Simulation summary

Task: estimate the DFT-r2SCAN result for Ba3SrO4(130) (#65) (top layer a half layer of Ba, then O, from the bulk band edges).
Answer: VBM depth below vacuum 2.56 eV

Task: estimate the DFT-r2SCAN result for Mg2CdZnS4(102) (#121) (top layer Mg2CdZnS4, then Mg2CdZnS4, from the bulk band edges).
Answer: VBM depth below vacuum 6.58 eV

Q: What does DFT-HSE06 give for the (132) surface of MgCd4S5 (I-4) (ending in MgCd4S5 over MgCd4S5, from the bulk band edges)?
A: The VBM depth below vacuum is 6.73 eV.

Q: What does DFT-HSE06 give for Bi2MnCrO6(110) (#1) (top layer O, then O, O and 2 Bi, from the bulk band edges)?
A: The VBM depth below vacuum is 5.16 eV.

Q: What does DFT-HSE06 give for hexagonal BaAl2O4(10-10) (#173) (top layer O, then 2 Al, from the bulk band edges)?
A: The VBM depth below vacuum is 7.69 eV.

Task: estimate the DFT-r2SCAN result for Ca4As2S(100) (#122) (top layer a half layer of S, then 2 Ca, from the bulk band edges).
Answer: VBM depth below vacuum 3.81 eV

Task: estimate the r2SCAN+rVV10 result for the (10-11) surface of TlBiTe2 (R-3m) (ending in half a plane of Bi over Te, from the bulk band edges).
Answer: VBM depth below vacuum 4.41 eV

Task: estimate the DFT-HSE06 result for CdAl4Sb4S(11-20) (#160) (top layer CdAl4Sb4S, then CdAl4Sb4S, from the bulk band edges).
Answer: VBM depth below vacuum 5.20 eV